Simulation summary

Crystal	Space group	System	Method	Density of states within about 0.4 eV of the Fermi level [states/eV per atom]
Ba₃Au₂Zn₂P₄	P-3m1, No. 164	-	r²SCAN	0.146
CaLa₃Ti₄O₁₂	Pm, No. 6	neutral O vacancy (VO) (site 2 of 8), supercell of 40 atoms	r²SCAN	0.415
BaIr₈P₄	P-1, No. 2	As dopant on a P site (AsP), substituted fraction x = 1/8	HSE	0.291
SrMoNiP₂	I-4m2, No. 119	neutral Mo on the Ni site (MoNi), supercell of 25 atoms	MS-B86bl	0.535